tetragonal AgCs2FrAt4 (No. 119) was studied in r2SCAN+rVV10, where its density equals 6.31 g/cm³ and its energy above competing phases equals 13 meV/atom.
tetragonal V2TaO6 (No. 136) was studied in r2SCAN+rVV10, where its density equals 6.68 g/cm³, its energy above competing phases equals 1 meV/atom, its cohesive energy equals 6.81 eV/atom and its states at Fermi level equals 0.33 per eV per atom.
Within r²SCAN, full-Heusler SnMnNi2 is found to have a density of 8.86 g/cm³, a cohesive energy of 4.19 eV/atom and a states at Fermi level of 0.50 per eV per atom.
trigonal Pr2O2Se (No. 164) (non-spin-polarized) was studied in GGA-PBE, where its density equals 6.41 g/cm³. As measured, Pr2O2Se (hexagonal, P-3m1) has a density of 6.65 g/cm³.
orthorhombic HfNAt (No. 59) was studied in r2SCAN+rVV10, where its density equals 9.00 g/cm³ and its energy above competing phases equals -96 meV/atom.
monoclinic Ni3Sr2O8 (No. 12) was studied in r2SCAN+rVV10, where its density equals 5.15 g/cm³, its energy above competing phases equals 85 meV/atom and its cohesive energy equals 4.87 eV/atom.
Within r²SCAN, monoclinic Pb6Cs5O9 (No. 12) is found to have a density of 5.91 g/cm³, an energy above competing phases of 89 meV/atom, a cohesive energy of 3.57 eV/atom and a states at Fermi level of 0.28 per eV per atom.
Within r2SCAN+rVV10, tetragonal MgCs3Br5 (No. 140) is found to have a density of 3.94 g/cm³, an energy above competing phases of 14 meV/atom and a cohesive energy of 3.25 eV/atom.
BaTaO2N (Pmma) (no spin) was studied in GGA-PBE, where its density equals 8.57 g/cm³ and its cohesive energy equals 6.67 eV/atom.
Mg2PdAg (Fm-3m) was studied in GGA-PBE, where its density equals 6.31 g/cm³, its energy above competing phases equals 7 meV/atom, its cohesive energy equals 2.79 eV/atom and its states at Fermi level equals 0.33 per eV per atom.
orthorhombic GdSr2NaTe4 (No. 65) was studied in r²SCAN, where its density equals 5.07 g/cm³, its energy above competing phases equals 16 meV/atom and its cohesive energy equals 4.01 eV/atom.
Within r²SCAN, MoReB (Ima2) is found to have a density of 13.76 g/cm³, a cohesive energy of 6.76 eV/atom and a states at Fermi level of 0.512 per eV per atom.
Within GGA-PBE, tetragonal Fe2TiAs (No. 139) is found to have a density of 7.94 g/cm³, a cohesive energy of 4.86 eV/atom and a states at Fermi level of 0.34 per eV per atom.
TiMn2Ni3Sb3 (Imm2) was studied in r2SCAN+rVV10, where its density equals 7.56 g/cm³, its energy above competing phases equals -14 meV/atom, its cohesive energy equals 4.37 eV/atom and its states at Fermi level equals 0.22 per eV per atom.
rhombohedral Co3MgO4 (No. 166) was studied in r²SCAN, where its density equals 5.97 g/cm³ and its cohesive energy equals 4.89 eV/atom.
Within r²SCAN, orthorhombic HgAs (No. 61) is found to have a density of 8.66 g/cm³, an energy above competing phases of 46 meV/atom and a cohesive energy of 1.62 eV/atom.